Simulation summary

monoclinic N$_2$TiZr (C2, monoclinic), -1.5% (010) biaxial strain
functional: HSEsol
DOS within ~0.4 eV of E$_F$: 0.316 states/eV per atom

tetragonal CsKSe (P4/nmm, tetragonal), in the unit cell of CsTlSe
functional: HSE06
conduction-band effective mass: 0.28 m_0